We ran DFT (PBEsol) on BaRh2AsP in I4mm and found that its resistivity ρ at 300 K is 36 μΩ·cm.
When NbMo in Fd-3m (on the lattice of VMo) is calculated with DFT (r2SCAN), the resistivity ρ at 300 K is 3 μΩ·cm.